Simulation summary

Within AK13, monoclinic NaO2Cl [No. 15] (+0.5% uniaxial strain along [001]) is found to have a direction-averaged optical dielectric constant of 2.226 and a n_∞ (orientational average) of 1.492. monoclinic AlGa2P2Sb [No. 8] was studied in LAK, where its calculated direct gap E_g,dir equals 1.410 eV. rhombohedral sodium hexafluoroarsenate [No. 148] was studied in PBEsol, where its volume equals 15 Å^3/atom. Within r2SCAN, rhombohedral BaSrS2O8 [No. 148] (at 15 GPa) (remark: without LO-TO splitting) is found to have a highest Γ-point phonon frequency of 1194 cm-1. Within HSE06+D3(BJ), triclinic SeAt [No. 2] is found to have a calculated band gap of 1.5 eV. Within r²SCAN+rVV10, AuGaSn [F-43m] is found to have a mean density of states in a window of roughly ±0.2 eV centred on E_F of 0.305 states/eV per atom, an avg. Fermi velocity v_F of 11.27 10⁵ m/s, a direction-averaged Drude plasma frequency of 6.994 eV and a direction-averaged ρλ of 12.20 10⁻¹⁶ Ω m². tetragonal TiVPd2Si4 [No. 123] was studied in HSE06, where its ΔH_f equals -0.5 eV/atom. Within r²SCANh, trigonal InAl2NAs2 [No. 156] (-1.5% biaxial strain in the (0001) plane) (remark: doubtful: the k-mesh, or the interpolation on it, may be too coarse) is found to have a calculated direct gap E_g,dir of 0.211 eV.